Calculated properties

crystal  space group  system  method  remark  typical distance from Cl to the nearest Cl [Å]  typical distance from Cl to the nearest Ir [Å]  typical distance from Cl to the nearest Al [Å]  typical distance from Ir to the nearest Ir [Å]  typical distance from Ir to the nearest Al [Å]  typical distance from Al to the nearest Al [Å]
AlIr  Pm-3m, no. 221  randomly placed Cl atoms on Ir sites, 6.1 per 100 lattice sites, or 12% of the Ir sites  PBEsol  many defects may have changed form on relaxing; not fully relaxed  2.77  2.50  2.31  2.96  2.53  2.91